Computed values

Crystal	Symmetry	System	Functional	Remark	Electron affinity [eV]	measured
SrScIn(100) surface	P4/nmm	4.9 Å thin film	rMS-RPBEl	-	2.2	-
Sr3As2(010) surface	Immm	11.9 Å thin film	TM	-	2.8	-
Cs5F4Cl(110) surface	C2/m	8.1 Å thin film	DFT-LDA	-	1.2	-
Nb2Mo3S7Se3	Cm	sheet, 1 layer	rVV10	doubtful	5.9	-
CsRhSe2(11-20) surface	R3m	5.8 Å thin film	DFT-LDA	-	2.9	-
LiO2(001) surface	Pbca	7.4 Å thin film	vdW-DF3-opt1	-	4.7	-
GdZnPO(11-20) surface	R-3m	3.9 Å thin film	r2SCAN meta-GGA	-	2.8	-
RhSbS3	P21/m	nanosheet, 3 ML	r2SCAN+D3(BJ)	-	4.8	-
FrCuO2(100) surface	Cmcm	13.7 Å thin film	r2SCAN meta-GGA	-	2.7	-
BiAlTe3	P21/m	(110) surface, 11.1 Å film	DFT-LDA	-	4.5	-
ceria (CeO2)	-	(111) slab, 9.3 Å thin film	r2SCAN+SOC	-	4.5	CeO2 (Fm-3m): electron affinity 4 eV (from conduction band minimum versus vacuum)
Ca4N2ClI(11-20) surface	R-3m	3.7 Å thin film	SOGGA	-	1.8	-
Ca2GeS4(001) surface	Fddd	11.3 Å thin film	rMS-RPBEl	-	3.5	-
Mg2GeSiO6(010) surface	P21/c	10.1 Å thin film	MS0	-	3.1	-
scheelite-type RbO4I(001) surface	-	12.9 Å thin film	DFT (PBEsol)	-	5.2	-
SrZnO2(11-20) surface	R-3m	5.7 Å thin film	DFT-LDA	-	2.6	-
YCuOSe	P4/nmm	(100) surface, 9.6 Å film	r2SCAN+D3(BJ)-ATM	-	2.5	-
InAs(001) surface	P42/mnm	4.3 Å thin film	mTASK	-	2.8	InAs (zincblende, F-43m): electron affinity 4.9 eV (298 K)
In3As2Sb	Cmc21	(110) surface, 13.0 Å film	r2SCAN+D3(BJ)	-	4.0	-
CdGa4Bi4S	R3m	(010) surface, 8.9 Å film	r2SCAN meta-GGA	-	3.8	-
KMnCl3(100) surface	P4/mbm	6.9 Å thin film	DFT (PBEsol)	not the ground state	3.6	-
InGaS2(001) surface	C2/c	11.9 Å thin film	r2SCAN meta-GGA	-	3.7	-
Zn2VO4(100) surface	C2/m	5.1 Å thin film	DFT (PBEsol)	-	4.0	-
KNa2VSe4(100) surface	I-42m	7.5 Å thin film	BEEF-vdW	-	4.6	-